Computed values

non-crystalline In–Ga–Zn oxide with [In]:[Ga]:[Zn] = 1:4:1, O atom (bonded to 3 Ga; 3.90 Å from the defect) at interstitial H (charge -1; as a hydroxyl; nearest metals Ga at 2.4 Å, Ga at 2.5 Å, Ga at 2.6 Å, Ga at 3.0 Å and In at 3.1 Å) by DFT-r2SCAN (remark: such values missed their lab check; a learned potential made the glass; metals trap two of the electrons, and in HSE06 such forms are almost never as stable as charge +1) → nuclear quadrupole coupling constant C_Q of ¹⁷O 4.17 MHz, asymmetry ηQ of the quadrupole coupling tensor 0.68